Simulation summary

We ran SevenNet-l3i5 (machine-learned potential) on Ba₂Sb₂O₅ in P2₁/c and found that its bulk modulus is 32 GPa.
When α-NaOH in Cmcm ([100], [010] shear strain component = +3.6%) is calculated with PBE, the energy relative to the unstrained cell is 0.332 meV/atom and the shear stress is 0.261 GPa.
We ran r²SCAN on FePtPd₂ in Fm3̄m (under an applied pressure of 8 GPa) and found that its density of states within about 0.2 eV of the Fermi level is 0.669 states/eV per atom, its mean Fermi velocity is 3.418 10⁵ m/s, its spin polarisation near the Fermi level is -33.34 % and its largest spin moment on one atom is 3.461 μB.
When Sn4SSeTe2 in C2/m is calculated with LDA, the volume is 27.0 Å³ per atom.
Experiment gives AlP (cubic, F-43m) a density of 2.4 g/cm³ (300 K). We ran PBEsol on wurtzite AlP in P63mc and found that its density is 2.351 g/cm³, its mean distance to the nearest neighbour is 2.367 Å, its lattice constant a is 3.862 Å, its lattice constant c is 6.340 Å and its mean distance from the P site to its 4 nearest neighbours is 2.369 Å.
We ran PET-OMAD-S (machine-learned potential) on YGa₂AlN₄ in I4̄m2 and found that its volume is 10.7 Å³ per atom.
When Hg₂Be₃S₂Se₃ in R3m is calculated with PBEsol, the volume is 20.0 Å³ per atom.
When fluorite CeO₂ (+1% (001) biaxial strain, out-of-plane dimension fixed) is calculated with PBEsol, the energy relative to the unstrained cell is 3.234 meV/atom and the mean in-plane stress, positive in tension is 4.472 GPa.